When a +2 charged peroxide defect (self-trapped holes) in amorphous InGaZnO4 with a low density of 5.24 g cm⁻³ (mean across valence-band-edge sites) is calculated with HISS (remark: a learned potential made the glass; not checked against measurements, and a related check on crystals missed), the transition level below conduction band (+2/0) is 2.33 eV and the transition level above valence band (+2/0) is 1.06 eV.